DFT results

When intermetallic NiCuSn$_{6}$ [R$\bar{3}$, no. 148] is calculated with PBEsol, the K$_{0}$ is 70 GPa.
When intermetallic Co$_{5}$Al [P$\bar{6}$2m, no. 189] is calculated with r2SCAN (remark: doubtful), the K$_{0}$ is 201 GPa.
We ran HSE06 on ZrTaTiWC$_{4}$ [Cm, no. 8] and found that its K$_{0}$ is 313 GPa.
We ran r2SCAN on lithium copper gallium selenide (LiCuGa$_{2}$Se$_{4}$) [I$\bar{4}$2m, no. 121] and found that its K$_{0}$ is 55 GPa.
When strontium zirconium oxide (Sr$_{6}$ZrO$_{8}$) [Fm$\bar{3}$m, no. 225] is calculated with SOGGA11, the K$_{0}$ is 72 GPa.
When tantalum niobium tungsten silicide (TaNbWSi$_{6}$) [Fmm2, no. 42] is calculated with MACE-MPA-0 (machine-learned potential), the K$_{0}$ is 233 GPa.
When ZnGeO$_{3}$ ilmenite is calculated with SevenNet-0 (machine-learned potential), the K$_{0}$ is 163 GPa.
When iron rhodium sulfide (FeRhS$_{4}$) [P2$_{1}$/c, no. 14] is calculated with SevenNet-0 (machine-learned potential), the K$_{0}$ is 126 GPa.
When Ag2SiTe3 [P21/c] is calculated with PET-OMAD-S (machine-learned potential), the K$_{0}$ is 34 GPa.
We ran r2SCAN on Y3Si4 [Cmcm] and found that its K$_{0}$ is 79 GPa.
When calcium lanthanum silver telluride (CaLaAgTe$_{3}$) [P2$_{1}$/m, no. 11] is calculated with PBEsol, the K$_{0}$ is 40 GPa.
When barium iridium zinc nitride (Ba$_{2}$IrZnN) [P4/mmm, no. 123] is calculated with PBEsol, the K$_{0}$ is 66 GPa.
When tungsten titanium vanadium carbide (WTi$_{2}$VC$_{4}$) [C2/m, no. 12] is calculated with PBEsol, the K$_{0}$ is 313 GPa.
We ran r2SCAN on SnGeC$_{4}$Si$_{2}$ [I$\bar{4}$, no. 82] and found that its K$_{0}$ is 192 GPa.
We ran SOGGA on intermetallic ZrPd$_{3}$ [I4/mmm, no. 139] and found that its K$_{0}$ is 198 GPa.
We ran PET-OMat-S (machine-learned potential) on potassium iron ruthenium sulfide (K$_{2}$FeRuS$_{6}$) [R3m, no. 160] and found that its K$_{0}$ is 30 GPa.
We ran PET-OMat-S (machine-learned potential) on MoW$_{3}$Co$_{2}$Ni$_{8}$Cu$_{2}$ [I4/mmm, no. 139] and found that its K$_{0}$ is 225 GPa.
When YAuBi2 [P4/nmm] is calculated with PET-OMat-S (machine-learned potential), the K$_{0}$ is 61 GPa.
We ran PET-OMat-S (machine-learned potential) on intermetallic AuCu$_{4}$ [Immm, no. 71] and found that its K$_{0}$ is 141 GPa.
We ran PBEsol on titanium niobium germanide (Ti$_{4}$NbGe$_{3}$) [I4/mcm, no. 140] and found that its K$_{0}$ is 151 GPa.
We ran MACE-MPA-0 (machine-learned potential) on La2Co2PbGe3Si2 [C2] and found that its K$_{0}$ is 89 GPa.
When RbCdInIBr$_{5}$ [P1, no. 1] is calculated with PBEsol, the K$_{0}$ is 12 GPa.
When intermetallic La$_{2}$Pt$_{2}$Au [P4/mbm, no. 127] is calculated with PET-OMAD-S (machine-learned potential), the K$_{0}$ is 88 GPa.
We ran PET-MAD-S 1.6 (machine-learned potential) on Rb$_{2}$BaCd$_{2}$Se$_{2}$S$_{2}$ [Cm, no. 8] and found that its K$_{0}$ is 18 GPa.